Calculated properties

Calculations on bis(2,4-dimethylpentadienyl)ruthenium adsorbed on a full inhibitor layer of acetic acid (bound by AcOH + OH* → C2H3O2* + H2O; 0.7 per nm²) on methylated amorphous SiO₂ with 2.8 Si-CH₃/nm² and 1.4 OH/nm² (model of SiOCH) (slab cell with a surface area of 1.45 nm²) with HSE06-D3(BJ)//r²SCAN+rVV10 (remark: not checked against measurements; one patch of a glass that a learned potential made; the slab may have a lower form) yield an adsorption energy for molecular (undissociated) adsorption, negative if favorable of -0.72 eV.